Computed values

1. wurtzite-phase Al₀.₆₇Sc₀.₃₃N (0001) layer between two grounded Ti-terminated TiN (111) contacts, 8 cation planes thick, ordered alloy with zigzag chains of the rarer cation, rock-salt TiN strained to fit the film, abrupt single-domain model, with 1/3 N removed and 1/3 O added for each outermost cation at its top interface, polarized away from the top interface: TASK on r²SCAN+rVV10 geometries (remark: not checked against measurements; the electrode is strained by up to 5.6%) out-of-plane electric field in the film (negative if it opposes the polarization) 8.5 MV/cm
2. zinc blende Si₀.₅Ge₀.₅ (space group F4̄3m), Ni atom occupying a Si lattice site (NiSi), ordered alloy, charge state -2, S = 1, approximate C3v symmetry: DD-PBE0 on HSE06 geometries net spin on all the Ge atoms 0.60 electrons, net spin on all the Ni atoms 0.96 electrons, net spin on all the Si atoms 0.43 electrons
3. gas-phase dissociative ionization e⁻ + VCl3(OEt) → VCl2(OEt) + Cl⁺ + 2 e⁻: CCSD(T)//ωB97X-D3(BJ) (remark: not checked against measurements; some of this molecule's thresholds have a large triples correction) thermochemical threshold energy at 0 K 16.18 eV
4. the reaction Mo(CH2CHCH2)Cp(CO)2* + O* → Mo(CH2CCH2)Cp(CO)2* + OH* on Mo(111): optB88-vdW//rev-vdW-DF2 (remark: this method puts whole depositions too far uphill) reaction energy (each species adsorbed separately) 0.08 eV
5. anatase TiO₂(101) without adsorbates, top Ti atom (originally bonded to 5 O) carrying 3 CF3COO (the surface has 3 H on its O atoms), periodic surface cell, 1.55 nm² in area: r²SCAN+rVV10 (remark: a state may be metastable) Bader charge of the Ti atom 2.35 e, total Bader charge of the ligands -2.13 e, outward displacement of the Ti atom 0.31 Å, length of the Ti atom's shortest bond to the surface 1.88 Å, number of the Ti atom's remaining bonds to the surface 4
6. H_i in a-Ga-Zn-O (Ga:Zn = 1:5), averaged over samples: DD-PBE0 (remark: a learned potential made the glass; not checked against measurements; some of its traps are shallow in r2SCAN, and may ionise in a larger cell) transition level below conduction band (+1/-1, between each charge's most stable site) -0.05 eV
7. reactant complex of the gas-phase abstraction Rh(Me-amd)(CO)2 + Cl → Rh(CH3NC(CH3)NCH2)(CO)2 + HCl, doublet; Me-amd: N,N'-dimethylacetamidinate: ωB97X-D3(BJ) entropy at 298 K and 1 bar relative to the separated reactants -129.0 J/(mol K), Rh-Cl distance (additional bond between the two reactants) 2.46 Å, Rh-Cl Mayer bond order (additional bond between the two reactants) 0.85, total Hirshfeld charge on the first reactant's atoms 0.40 e, net spin population on the first reactant's atoms 0.78
8. Ru(0001) slab with an ordered (2×2) overlayer of O adatoms in threefold hcp positions (¼ monolayer), surface O atom (bonded to 3 Ru, and to Hf of the adsorbate; 0.1 Å above the adsorbate-free surface's top heavy atom) beside intact adsorbed Hf(OtBu)4, at a coverage of 0.57/nm²: r²SCAN ΔSCF on r²SCAN+rVV10 geometries (remark: its lab check passed, but had no case like this; a bond of the surface opens) core-level O 1s binding energy (from the Fermi level, calibrated to one measured line) 530.55 eV
9. Si, defect pair of a substitutional Pt dopant and a substitutional Zn dopant (PtSi–ZnSi), charge -1, spin 1/2, about Cs symmetry, nucleus: Pt with 3 Si at 2.32 to 2.34 Å and 1 Zn at 2.54 Å, part of the defect and with the most spin: PBEsol on HSE06 geometries (remark: transition-metal guests' couplings missed their lab check; sensitive to the k-mesh; rough, as it's sensitive to the k-mesh; the orbital term is left out, and may be large) axial ¹⁹⁵Pt hyperfine coupling b (A∥ = a + 2b) 91.8 MHz
10. Si-Si bond cleavage in Si(OH)₃-SiH₂SiH₃ (a cluster model of silicon) by HF₂⁻ in aqueous solution, 3 additional explicit H₂O, etchant at 1 mol L⁻¹, associative reaction path: ωB97M-V/SMD//B3LYP-D4 (remark: this method missed its lab check) Gibbs energy of the reactant complex relative to the separated reactants (25 °C) 8.7 kJ/mol, Gibbs energy of the first transition state relative to the separated reactants (Si-F forms, 25 °C) 51.3 kJ/mol, Gibbs energy of the intermediate relative to the separated reactants (adduct, 25 °C) 24.6 kJ/mol, Gibbs energy of the second transition state relative to the separated reactants (Si-Si breaks and H transfer, 25 °C) 44.0 kJ/mol, Gibbs energy of the product complex relative to the separated reactants (25 °C) -110.3 kJ/mol
11. ZnO, defect pair of an Al atom occupying a Zn lattice site and a Mg atom occupying a Zn lattice site (AlZn–MgZn), charge +1, Cs symmetry, local vibrational mode: the 3rd highest of 9: r2SCAN meta-GGA (remark: its lab check passed, but had no case like this) harmonic wavenumber 686 cm-1, harmonic wavenumber (¹⁸O in place of ¹⁶O at an O 1.79 Å from the defect's Al) 676 cm-1
12. zinc-blende GaAs (space group F-43m), Be on Ga's site next to Ga on As's site, charge -1, C3v symmetry, local vibrational mode: the highest of 2, 2-fold degenerate: r2SCAN meta-GGA harmonic wavenumber 550 cm-1, harmonic wavenumber (64-site cell, one k-point) 541 cm-1
13. bare m-ZrO₂(1̄11) surface, surface Zr atom (bonded to 6 O, and to F of the adsorbate; 1.1 Å below the adsorbate-free surface's top heavy atom; one of 2 alike) beside intact adsorbed hexafluorobutadiene, at a coverage of 0.75/nm²: PBEsol ΔSCF on r²SCAN+rVV10 geometries (remark: its lab check passed, but had no case like this; its calibration, in a metal, may not carry over; at best metastable, as a reacted form is lower; less sure for a transition metal in a compound) core-level Zr 3d5/2 binding energy (from the vacuum level of the adsorbate-free surface, calibrated to one measured line) 186.55 eV
14. water-induced Si–O bond rupture in a low-κ organosilicate modeled as a Si(CH₃)₂F-OSiH₃ cluster in aqueous solution, neat H₂O, associative path, 3 added explicit H₂O: PBE0-D3(BJ)/SMD//B3LYP-D4 (remark: this method missed its lab check; in ωB97M-V/SMD it lies below a neighboring minimum, so is no barrier from that side) Gibbs energy of the second transition state relative to the separated reactants (H transfer, 25 °C) 89.7 kJ/mol, Gibbs energy of the third transition state relative to the separated reactants (Si-O breaks and H transfer, 25 °C) 87.5 kJ/mol
15. the reaction Ti(N(CH3)2)3(Cp)* → Ti(N(CH3)2)2(Cp)* + N(CH3)2* on Si-terminated C54-TiSi2(111) precovered with 4.4 I per nm², 1.82 nm² cell: harmonic transition-state theory on RPBE//rev-vdW-DF2 (remark: the layer rearranges into a higher form than its reference, and a lower one may exist; may be too fast, as any rise to the separated fragments isn't counted; the reactant is unbound in this method, so this means little) log10 of the forward rate constant in s⁻¹ (200 °C) -9.4, log10 of the forward rate constant in s⁻¹ (300 °C) -5.7, log10 of the forward rate constant in s⁻¹ (400 °C) -3.2
16. β-Ga2O3 (space group C2/m), Hf on Ga's site next to a vacancy of Ga, charge -1, spin 1/2, on the Ga site with 4 O at a mean 1.84 Å and the Ga site with 4 O at a mean 1.84 Å, about Cs symmetry, nucleus: Ga with 6 O at 1.93 to 2.11 Å, 1.99 Å from the atom with the most spin, mean of 2 alike: HSE06 hybrid DFT (remark: this charge is never the stable one; the isotropic part lacks core polarization) isotropic ⁶⁹Ga hyperfine coupling a -83.7 MHz, axial ⁶⁹Ga hyperfine coupling b (A∥ = a + 2b) -0.75 MHz
17. gaseous Cr(acac)2, name: bis(acetylacetonato)chromium: binary-encounter-Bethe (BEB) theory on G0W0 levels//ωB97X-D3(BJ) (remark: not checked against measurements) peak total electron-impact ionization cross section 36.4 Å², electron energy at the peak of the ionization cross section 80 eV
18. corundum (Al₂O₃), defect pair of a C atom occupying an O lattice site and a Zr atom occupying an Al lattice site (CO–ZrAl), lowest formation energy configuration for each q: HSE06 hybrid DFT (remark: not checked against measurements) lowest principal value of the elastic dipole (positive if it expands the crystal) (charge -1, Fermi level at the valence band top) 18.5 eV, middle principal value of the elastic dipole (positive if it expands the crystal) (charge -1, Fermi level at the valence band top) 32.2 eV, highest principal value of the elastic dipole (positive if it expands the crystal) (charge -1, Fermi level at the valence band top) 35.0 eV
19. hydroxylated m-HfO₂(1̄11) with 2.3 terminal OH, 2.3 bridging OH and 2.3 H₂O per nm², Sn atom (in C8H25N4Sn; bonded to 4 N, and to 2 O of the surface) of reacted Sn(NMe2)4 (turned into C8H25N4Sn (with H from the slab, on Hf and O)), at a coverage of 0.76/nm²: HSE06 ΔSCF on r²SCAN+rVV10 geometries (remark: its lab check passed, but had no case like this; its calibration, in a metal, may not carry over; other products may be lower) core-level Sn 3d5/2 binding energy (from the vacuum level of the adsorbate-free surface, calibrated to one measured line) 491.42 eV
20. β-Si₃N₄(0001) covered with NH₂ (6.0 nm⁻²) and NH (6.0 nm⁻²), band of the N-C stretch of CH3 bonded to N (mixed with the N-C stretch of CH2 bonded to C and N; C-C stretch of CH3 bonded to C; one mode per cell) at the reacting site after the step N-Hf(NH2)(NEtMe)2* + NH3 → N-Hf(NH2)2(NEtMe)* + HNEtMe (earlier: Hf(NEtMe)4 binds at N-H and loses NEtMe as HNEtMe, then NH3 replaces the grafted group's NEtMe with NH2, releasing HNEtMe), computational cell 1.5 nm² in area: rev-vdW-DF2 (remark: the product may have lower forms) mean length of the stretching bonds 1.457 Å
21. 6-atom Au nanocluster on the (101) face of α-cristobalite SiO₂ carrying 2.4 Me3SiO groups/nm² and 2.4 OH groups/nm², lowest-energy 2D structure, lying flat: r²SCAN+rVV10 (remark: may include a change of the surface itself; an atom lies within the surface; the flat form may be barely stable, or a saddle; the flat form isn't level) shortest Au-Au distance within the cluster 2.57 Å, shortest distance to a surface H atom 2.39 Å, net Bader charge on the cluster -0.02 e, net Hirshfeld spin moment on the cluster 0.0 μB, adhesion energy against the free cluster frozen in this shape (positive if bound) 1.54 eV
22. initially bare 4H-SiC(112̄0) after adsorption of 3.7 O per nm², periodic surface cell, 1.07 nm² in area: HSE06//r²SCAN+rVV10 (remark: a lower structure may exist; a rebuilt layer, which a real surface needn't reach; r2SCAN+rVV10 missed its lab check on level shifts) highest occupied level of the slab's upper half (relative to vacuum) -6.09 eV, lowest unoccupied level of the slab's upper half (relative to vacuum) -3.86 eV
23. rutile SnO₂ (space group P4₂/mnm), vanadium atom occupying a Sn lattice site, charge state +1: r²SCAN + T-matrix (remark: not checked against measurements; the defect's scattering is probably a little low; a charged defect's resonance can depend on the cell's size; the change in the bonds probably reaches beyond the atoms calculated) lowest resonant phonon-scattering frequency (sharp or broad, from the scattering phase shifts) 2.2 THz
24. amorphous phase of In-Ga-Zn-O with 3:1:1 cation stoichiometry, O atom (bonded to 4 In at 2.09 to 2.29 Å), melt-quench model no. 8, without defects: HSE06 on r²SCAN geometries (remark: such values missed their lab check; a learned potential made the glass) quadrupole coupling C_Q of ¹⁷O 3.27 MHz
25. amorphous oxide of In and Zn in the atomic ratio 1:2, Zn atom (bonded to 3 O; to 4 O without the defect; 2.74 Å from the defect) at interstitial H (charge -1; as a hydroxyl; nearest metals Zn at 2.2 Å, In at 2.5 Å, Zn at 2.5 Å, Zn at 2.6 Å and Zn at 2.7 Å): LAK on r²SCAN geometries (remark: such values missed their lab check; a learned potential made the glass; it may ionize in a larger cell; metals trap two of the electrons, and in HSE06 such forms are almost never as stable as charge +1; includes a lasting rearrangement of the glass) quadrupole coupling C_Q of ⁶⁷Zn 8.7 MHz
26. a W vacancy near the interface of h-BN on monolayer WSe2, 3.2 Å into the monolayer WSe2 from interface 2, at a site bonded to 6 Se, Fermi level at the VBM of monolayer WSe2, against bcc W: HSE06+D3(BJ) (remark: one site in one model; includes a wider rearrangement of the stack; not converged with the cell's size; a hybrid's energy for a metal is a doubtful reference; not checked against measurements) formation energy (charge +1) 6.22 eV, formation energy (charge 0) 6.21 eV
27. non-crystalline Si₄O₅N₂, reaction Si-N + HBr → Si-Br + H-N of one molecule with one Si-N bond, averaged over 3 representative bonds: PBE0-D3(BJ) on r²SCAN+rVV10 geometries (remark: the same calculation in r2SCAN+rVV10 missed its lab check on reaction energies; a learned potential made the glass; many such bonds gave no path; at some sites the attacked bond doesn't fully break) reaction energy (from the free gas and the empty glass, negative if favourable) 1.14 eV
28. clean Rh(111), Si atom (in a molecule with no bond to the surface; bonded to 3 H and N) of intact adsorbed SiH3(NiPr2), at a coverage of 1.01/nm²: r²SCAN ΔSCF on r²SCAN+rVV10 geometries (remark: its lab check passed, but had no case like this; at best metastable, as a reacted form is lower; the hole is probably overscreened in this small cell; a charge-transfer final state, so the main line may lie higher) core-level Si 2p3/2 binding energy (from the Fermi level, calibrated to one measured line) 101.07 eV
29. SiH₃CH₃(ads) → CH₃(ads) + SiH₃(ads) on Si-terminated MoSi₂(112) (tetragonal phase) precovered with 6.5×10¹⁴ Br atoms/cm², slab area 1.24 × 10⁻¹⁴ cm² per cell: harmonic transition-state theory on optB88-vdW//rev-vdW-DF2 (remark: the same calculation in rev-vdW-DF2 missed its lab check on clean surfaces' barriers; the layer has a lower arrangement that the search missed; the surface itself rearranges; the layer rearranges into a higher form than its reference, and a lower one may exist) log10 of the reaction probability per collision from the gas (300 °C, if the layer doesn't block it) -23.1
30. an N dangling bond (backed by three Ga) with Se in place of the N near the interface of Si3N4 on the polar faces of GaN, 1.1 Å into the GaN from interface 2, the N face, (000-1), of GaN against Si3N4: HSE06 hybrid DFT (remark: one site in one model; a metastable level; the defect moves or rebonds away from this site; the carrier is trapped on other atoms nearby; its depth differs with its charge; this method missed its lab check) transition level above valence band of GaN (+2/+1) 1.56 eV
31. Si2N2O (space group Cmc21), Cr on Si's site, charge -2, spin 2, about C1 symmetry, nucleus: Si with 1 O at 1.65 Å and 3 N at 1.65 to 1.76 Å, 3.03 Å from the atom with the most spin: HSE06 hybrid DFT (remark: the isotropic part lacks core polarization) principal ²⁹Si hyperfine value (smallest in size) -4.77 MHz, principal ²⁹Si hyperfine value (middle in size) -5.02 MHz, principal ²⁹Si hyperfine value (largest in size) -6.33 MHz
32. As-site-doped AlAs (F-43m) with 3.4×10²⁰ S atoms per cm³ (1.56% of that sublattice), periodic dopants in charge state q = 0, undoped lattice parameters from r2SCAN, w/o SOC: HSE06 on r²SCAN geometries (remark: not checked against measurements) Fermi level above the conduction band edge (undoped host with as many electrons in jellium) 0.228 eV